Computed values

## Cu at the Σ3 (111)[1-10] symmetric tilt grain boundary of bcc Ta, substituting for Ta 2.5 Å from the boundary plane, one solute atom per 0.76 nm²
r2SCAN results
remark: this method missed its lab check
segregation energy from a substitutional site in bulk Ta (negative if bound): -0.80 eV